With PBE+D3(BJ), we obtain for a sheet of BiSbSe2Te (R3m) (1 layer) an EA of 4.67 eV.
With GGA-PBEsol, we obtain for a slab model of the (100) surface of Al<sub>5</sub>P<sub>3</sub>As<sub>2</sub> (~8 Å slab cut parallel to {110} of the cubic parent structure, with Sb occupying the outermost As sites) an EA of 4.27 eV.
Calculations on orthorhombic CsCNS (100) (Pnma) (11.9 Å thick film) with GGA-PBEsol yield an EA of 1.32 eV.
With DFT-LDA, we obtain for the (10-10) face of aluminum nitride (AlN) (8.1 Å thick film) an EA of 3.23 eV. When AlN (P63mc) is measured, the electron affinity is 1.9 eV.
Calculations on a slab model of the (100) surface of sodium hydrosulfide (NaHS) (approximately 11 Å thick, indexed in the ordered unit cell, with Ag on the outermost Na sites) with DFT-LDA yield an EA of 4.43 eV.
With vdW-DF-C09, we obtain for the (010) face of orthorhombic tantalum pentoxide (Ta<sub>2</sub>O<sub>5</sub>) (Pmmn) (19.5 Å thick film) an EA of 4.74 eV. Experiment gives Ta2O5 (phase not stated) an electron affinity of 3.3 eV.
Calculations on a free-standing 2D crystal of monoclinic Hf<sub>4</sub>Se<sub>3</sub>S<sub>5</sub> (Cm) (1-layer-thick film) with DFT-LDA yield an EA of 5.38 eV.
With r2SCAN+D3(BJ), we obtain for wurtzite magnesium oxide (10-10) (P6<sub>3</sub>mc) (14.3 Å thick film) an EA of 2.16 eV. In experiments on MgO (Fm-3m), the electron affinity is 1.2 eV.
With r2SCAN+rVV10, we obtain for a free-standing 2D crystal of 2H-tin disulfide (1-layer-thick film) an EA of 5.15 eV. In experiments on SnS2 (P-3m1), the electron affinity is 4.2 eV.
Calculations on LiNbO3-type zinc metatitanate (11-20) (R3c) (5.1 Å thick film) with GGA-PBE yield an EA of 3.93 eV.
Calculations on trigonal CdHgSSe (11-20) (P3m1) (6.3 Å thick film) with GGA-PBE yield an EA of 4.12 eV.
Calculations on rhombohedral In<sub>5</sub>P<sub>3</sub>Sb<sub>2</sub> (11-20) (R3m) (6.5 Å thick film) with GGA-PBEsol yield an EA of 4.57 eV.
Calculations on a free-standing 2D crystal of monoclinic WSeTe (Pm) (1-layer-thick film) with GGA-PBEsol yield an EA of 3.70 eV.
With HSE06@PBE, we obtain for wurtzite tin carbide (11-20) (d<sub>slab</sub> = 5.3 Å, hydrogen termination) an EA of 1.68 eV.
Calculations on the (100) face of tetragonal yttrium orthovanadate (YVO<sub>4</sub>) (I4<sub>1</sub>/amd) (7.1 Å thick film) with optB86b-vdW yield an EA of 4.39 eV.
With rVV10, we obtain for rhombohedral MgZrN<sub>2</sub> (11-20) (R-3m) (8.0 Å thick film) an EA of 3.24 eV.
Calculations on the (100) surface of CuBiSCl2 (Cmcm) (4.0 Å film) with r2SCAN+D3(BJ) yield an EA of 4.37 eV.
With GGA-PBE, we obtain for a free-standing 2D crystal of Zr<sub>4</sub>SeS<sub>7</sub> an EA of 5.29 eV.
With rev-vdW-DF2, we obtain for rhombohedral In<sub>2</sub>CS (11-20) (R3m) (7.7 Å thick film) an EA of 4.64 eV.
Calculations on the (110) surface of Pb3SSeTe (I4mm) (9.3 Å film) with r²SCAN yield an EA of 3.55 eV.
With vdW-DF-cx, we obtain for a free-standing 2D crystal of WMoTeSe<sub>3</sub> an EA of 3.73 eV.
With r²SCAN, we obtain for the (100) face of orthorhombic zirconium titanate (ZrTiO<sub>4</sub>) (Pmn2<sub>1</sub>) (7.8 Å thick film) an EA of 3.33 eV.
With HSE06+D3(BJ)-ATM, we obtain for a free-standing 2D crystal of hafnium diselenide (HfSe<sub>2</sub>) an EA of 4.82 eV.
With DFT-LDA, we obtain for trigonal AuAlTe<sub>2</sub> (11-20) (P3m1) (4.4 Å thick film) an EA of 3.55 eV.